Calculated properties

- wurtzite AlN containing 8.33 at.% lutetium relative to total cations, (0001) thin film under +2% biaxial strain, one quasirandom Al44Lu4N48 supercell, monodomain state: r2SCAN+rVV10 (remark: not checked against measurements) elastic constant C11 337 GPa, elastic constant C12 118 GPa, elastic constant C13 113 GPa, elastic constant C33 280 GPa, elastic constant C44 121 GPa
- Sr-substituted polar orthorhombic ZrO2 with Sr on 3.12% of cation sites and 1.56% of the O sites vacant to compensate it, (111) film, +3% biaxial strain, Zr31SrO63 SQS cell, single domain, axis 1 = long axis, axis 3 ∥ P (fluorite reference): LDA (remark: not checked against measurements) elastic constant C11 283 GPa, elastic constant C22 364 GPa, elastic constant C33 370 GPa, elastic constant C23 118 GPa, elastic constant C13 91 GPa, elastic constant C12 114 GPa
- polar orthorhombic (Pca21) HfO2 with uncompensated vacancies on 4.69% of the O sites, stress-free, Hf32O61 cell, single domain, axis 1 the long one and 3 along the polarization as counted from fluorite: LDA (remark: not checked against measurements) elastic constant C11 414 GPa, elastic constant C22 390 GPa, elastic constant C33 342 GPa, elastic constant C23 125 GPa, elastic constant C13 126 GPa, elastic constant C12 166 GPa
- polar orthorhombic (Pca21) Hf0.5Zr0.5O2 with In on 12.5% of the cation sites and Ta on 12.5% of the cation sites, stress-free, one quasi-random Hf12Zr12In4Ta4O64 cell, single domain, axis 1 the long one and 3 along the polarization as counted from fluorite: r²SCAN (remark: not checked against measurements) elastic constant C11 296 GPa, elastic constant C22 381 GPa, elastic constant C33 372 GPa, elastic constant C23 124 GPa, elastic constant C13 80 GPa, elastic constant C12 117 GPa
- wurtzite GaN with Sc on 12.5% of the cation sites, stress-free, one quasi-random Ga42Sc6N48 cell, single domain: r2SCAN+rVV10 (remark: not checked against measurements) elastic constant C11 328 GPa, elastic constant C12 139 GPa, elastic constant C13 113 GPa, elastic constant C33 332 GPa, elastic constant C44 87 GPa
- Sn-doped polar orthorhombic (Pca2_1) Hf0.5Zr0.5O2 with Sn on 6.25% of the cation sites and uncompensated vacancies on 3.12% of the O sites, stress-free, one Hf15Zr15Sn2O62 SQS, monodomain, 1 = long axis, 3 = polarization direction with fluorite as the nonpolar reference: HSE (remark: not checked against measurements) elastic constant C11 322 GPa, elastic constant C22 364 GPa, elastic constant C33 364 GPa, elastic constant C23 117 GPa, elastic constant C13 88 GPa, elastic constant C12 113 GPa
- Ga-substituted polar orthorhombic Hf0.5Zr0.5O2 with Ga on 12.5% of cation sites and 3.12% of the O sites vacant to compensate it, (001) film, +2% biaxial strain, Hf14Zr14Ga4O62 SQS cell, single domain, axis 1 = long axis, axis 3 ∥ P (fluorite reference): LDA (remark: not checked against measurements; the polar phase is strongly distorted) elastic constant C11 266 GPa, elastic constant C22 343 GPa, elastic constant C33 341 GPa, elastic constant C23 118 GPa, elastic constant C13 94 GPa, elastic constant C12 89 GPa
- wurtzite-type AlN with magnesium substituted on 16.7% and tantalum on 8.33% of the cation sites, (0001) thin film under +1% biaxial strain, one quasirandom Al36Mg8Ta4N48 supercell, monodomain state: r²SCAN (remark: not checked against measurements) elastic constant C11 324 GPa, elastic constant C12 120 GPa, elastic constant C13 109 GPa, elastic constant C33 257 GPa, elastic constant C44 109 GPa
- wurtzite-type GaN with magnesium substituted on 6.25% and molybdenum on 2.08% of the cation sites, fully relaxed, single Ga44Mg3MoN48 SQS, single domain: LDA (remark: not checked against measurements) elastic constant C11 343 GPa, elastic constant C12 135 GPa, elastic constant C13 100 GPa, elastic constant C33 367 GPa, elastic constant C44 89 GPa
- wurtzite-type GaN with magnesium substituted on 12.5% and molybdenum on 4.17% of the cation sites, fully relaxed, single Ga40Mg6Mo2N48 SQS, single domain: LDA (remark: not checked against measurements) elastic constant C11 320 GPa, elastic constant C12 131 GPa, elastic constant C13 101 GPa, elastic constant C33 327 GPa, elastic constant C44 83 GPa
- polar o-Hf0.5Zr0.5O2 co-doped on the cation sublattice with Y (12.5%) and Nb (12.5%), stress-free, one Hf12Zr12Y4Nb4O64 SQS, monodomain, 1 = long axis, 3 = polarization direction with fluorite as the nonpolar reference: HSE (remark: not checked against measurements) elastic constant C11 274 GPa, elastic constant C22 374 GPa, elastic constant C33 371 GPa, elastic constant C23 116 GPa, elastic constant C13 71 GPa, elastic constant C12 98 GPa
- wurtzite Al0.67Sc0.33N containing 8.33 at.% lanthanum relative to total cations, (0001) thin film under +2% biaxial strain, one quasirandom Al28Sc16La4N48 supercell, monodomain state: LDA (remark: not checked against measurements) elastic constant C11 241 GPa, elastic constant C12 136 GPa, elastic constant C13 130 GPa, elastic constant C33 167 GPa, elastic constant C44 91 GPa
- wurtzite Al0.75Sc0.25N with Hf on 6.25% of the cation sites and compensating vacancies on 2.08% of the cation sites, (0001) film at +1% biaxial strain, one quasi-random Al32Sc12Hf3N48 cell, single domain: r2SCAN+rVV10 (remark: not checked against measurements) elastic constant C11 297 GPa, elastic constant C12 146 GPa, elastic constant C13 126 GPa, elastic constant C33 200 GPa, elastic constant C44 114 GPa
- Ga-substituted polar orthorhombic ZrO2 with Ga on 6.25% of cation sites and 1.56% of the O sites vacant to compensate it, stress-free, one Zr30Ga2O63 SQS, monodomain, 1 = long axis, 3 = polarization direction with fluorite as the nonpolar reference: LDA (remark: not checked against measurements) elastic constant C11 346 GPa, elastic constant C22 390 GPa, elastic constant C33 390 GPa, elastic constant C23 137 GPa, elastic constant C13 118 GPa, elastic constant C12 148 GPa
- wurtzite AlN containing 8.33 at.% lutetium relative to total cations, fully relaxed, single Al44Lu4N48 SQS, single domain: LDA (remark: not checked against measurements) elastic constant C11 359 GPa, elastic constant C12 146 GPa, elastic constant C13 122 GPa, elastic constant C33 317 GPa, elastic constant C44 107 GPa
- wurtzite GaN containing 50 at.% scandium relative to total cations, (0001) thin film under +1% biaxial strain, one quasirandom Ga24Sc24N48 supercell, monodomain state: LDA (remark: not checked against measurements) elastic constant C11 268 GPa, elastic constant C12 160 GPa, elastic constant C13 134 GPa, elastic constant C33 126 GPa, elastic constant C44 91 GPa
- wurtzite-type GaN with zinc substituted on 12.5% and titanium on 12.5% of the cation sites, fully relaxed, single Ga36Zn6Ti6N48 SQS, single domain: HSE (remark: not checked against measurements) elastic constant C11 328 GPa, elastic constant C12 136 GPa, elastic constant C13 107 GPa, elastic constant C33 330 GPa, elastic constant C44 87 GPa
- wurtzite-type AlN with calcium substituted on 12.5% and silicon on 12.5% of the cation sites, fully relaxed, single Al36Ca6Si6N48 SQS, single domain: HSE (remark: not checked against measurements) elastic constant C11 331 GPa, elastic constant C12 135 GPa, elastic constant C13 108 GPa, elastic constant C33 316 GPa, elastic constant C44 100 GPa
- wurtzite AlN with Ca on 16.7% of the cation sites and Hf on 16.7% of the cation sites, stress-free, one quasi-random Al32Ca8Hf8N48 cell, single domain: r2SCAN+rVV10 (remark: not checked against measurements) elastic constant C11 274 GPa, elastic constant C12 132 GPa, elastic constant C13 116 GPa, elastic constant C33 224 GPa, elastic constant C44 83 GPa
- Ba-substituted polar orthorhombic HfO2 with Ba on 3.12% of cation sites and 1.56% of the O sites vacant to compensate it, (001) film, -1% biaxial strain, Hf31BaO63 SQS cell, single domain, axis 1 = long axis, axis 3 ∥ P (fluorite reference): GGA-PBEsol (remark: not checked against measurements) elastic constant C11 405 GPa, elastic constant C22 366 GPa, elastic constant C33 378 GPa, elastic constant C23 128 GPa, elastic constant C13 125 GPa, elastic constant C12 163 GPa
- polar orthorhombic (Pca21) ZrO2 with Ce on 6.25% of the cation sites, (001) film, +3% biaxial strain, Zr30Ce2O64 SQS cell, single domain, axis 1 = long axis, axis 3 ∥ P (fluorite reference): GGA-PBEsol (remark: not checked against measurements) elastic constant C11 154 GPa, elastic constant C22 319 GPa, elastic constant C33 309 GPa, elastic constant C23 99 GPa, elastic constant C13 49 GPa, elastic constant C12 31 GPa
- wurtzite-type GaN with lithium substituted on 12.5% and tantalum on 12.5% of the cation sites, fully relaxed, single Ga36Li6Ta6N48 SQS, single domain: r²SCAN (remark: not checked against measurements) elastic constant C11 278 GPa, elastic constant C12 124 GPa, elastic constant C13 87 GPa, elastic constant C33 218 GPa, elastic constant C44 82 GPa
- polar orthorhombic (Pca21) ZrO2 with Al on 12.5% of the cation sites and Ta on 12.5% of the cation sites, stress-free, one quasi-random Zr24Al4Ta4O64 cell, single domain, axis 1 the long one and 3 along the polarization as counted from fluorite: LDA (remark: not checked against measurements) elastic constant C11 318 GPa, elastic constant C22 363 GPa, elastic constant C33 364 GPa, elastic constant C23 126 GPa, elastic constant C13 90 GPa, elastic constant C12 122 GPa
- Ce-doped Pca21 HfO2, 6.25% of cation sites, with (010)-layered dopants occupying adjacent cation planes in sequence, stress-free Hf30Ce2O64 cell, monodomain, 1 = long axis, 3 = polarization direction with fluorite as the nonpolar reference: GGA-PBEsol (remark: not checked against measurements) elastic constant C11 378 GPa, elastic constant C22 389 GPa, elastic constant C33 377 GPa, elastic constant C23 132 GPa, elastic constant C13 118 GPa, elastic constant C12 152 GPa